First-principles data

r2SCAN+rVV10 predicts that C₁₂H₁₄O₆ in C222₁, orthorhombic has a distance to the next valence band of 0.00 eV. r2SCAN predicts that LaH(CN₂) in P2₁/m, monoclinic has a distance to the next valence band of 0.16 eV. r2SCAN gives AgZn₂GaSe₄ in I4̄2m, tetragonal a distance to the next valence band of 0.00 eV. r2SCAN predicts that CaMg₃Si₃O₁₀ in P1̄, triclinic has a distance to the next valence band of 0.00 eV. r2SCAN+rVV10 predicts that Rb2PbSeS in P21/m has a distance to the next valence band of 0.40 eV. r2SCAN predicts that La₄B₆O₁₅ in C2/c, monoclinic has a distance to the next valence band of 0.00 eV. r2SCAN+rVV10 predicts that CsNaPtBi₂ in Cmcm, orthorhombic has a distance to the next valence band of 0.26 eV. r2SCAN+rVV10 gives C16H13ClN2O3 in Cc a distance to the next valence band of 0.00 eV. r2SCAN+rVV10 gives C4H16B2N2 in P-1 a distance to the next valence band of 1.12 eV. r2SCAN predicts that SrHf4(PO4)6 in R-3 has a distance to the next valence band of 0.00 eV. r2SCAN predicts that Cs2Zn2Si8O19 in C2 has a distance to the next valence band of 0.00 eV. r2SCAN+rVV10 predicts that ordered Sr₀.₅Ca₀.₅S in P6₃/mmc, hexagonal has a distance to the next valence band of 0.25 eV. r2SCAN gives HP2-silicon(IV) sulfide a distance to the next valence band of 0.00 eV. r2SCAN gives Na₅Al(PO₄)₂F₂ in P3̄, trigonal a distance to the next valence band of 0.01 eV. r2SCAN predicts that SrCu₂S₂ in Fddd, orthorhombic has a distance to the next valence band of 0.17 eV. r2SCAN predicts that Pr₂TmCuS₅ in Cmc2₁, orthorhombic has a distance to the next valence band of 0.21 eV. r2SCAN+rVV10 gives Sr2ZnBiSb in Cmc21 a distance to the next valence band of 0.06 eV. r2SCAN predicts that LaAsP in P2₁/c, monoclinic has a distance to the next valence band of 0.54 eV. r2SCAN gives Ag₂MgCr₂O₈ in Amm2, orthorhombic a distance to the next valence band of 0.37 eV. r2SCAN+rVV10 gives KYZnTe₃ in Cmcm, orthorhombic a distance to the next valence band of 0.09 eV. r2SCAN+rVV10 predicts that Cs₃Na₃CdCl₈ in R3̄m, rhombohedral has a distance to the next valence band of 0.00 eV. r2SCAN predicts that Rb2B4O7 in P-1 has a distance to the next valence band of 0.00 eV. r2SCAN predicts that Cs₄CaU₃O₁₂ in Im3̄m, cubic has a distance to the next valence band of 0.00 eV. r2SCAN+rVV10 gives potassium tetrabromoindate in Pnna, orthorhombic a distance to the next valence band of 0.00 eV.